Computed values

Crystal; Case; Theory; Remark; Result
hydroxylated α-cristobalite SiO₂(101) with 4.9 single silanols per nm²; "reaction O-MoCl4* + BH3 → O-MoHCl3* + BH2Cl (ligand swap with a co-reactant; following O-H* + MoCl5 → O-MoCl4* + HCl; the grafted Mo is bonded to one O of the surface), surface supercell of 1.63 nm²"; HSE06-D3(BJ)//r2SCAN+rVV10 with a ωB97M-V cluster correction; not checked against measurements; "activation barrier from the adsorbed state 0.45 eV; apparent barrier referenced to separated reactants -0.45 eV; reverse barrier from the adsorbed products 0.52 eV; Ea,overall incl. desorption (largest energy increase from any state to a later one) 0.72 eV"
clean strained-Si (001) surface (2×1, −3.0% in-plane strain); reaction GeH4(g) → GeH3* + H* (dissociative adsorption) at the two atoms of one dimer (bare Si and bare Si), surface supercell of 2.22 nm²; HSE06-D3(BJ)//r2SCAN+rVV10; r2SCAN+rVV10 missed its lab check on barriers; "activation barrier from the adsorbed state 0.41 eV; apparent barrier referenced to separated reactants -0.16 eV; activation energy for the back reaction 2.26 eV"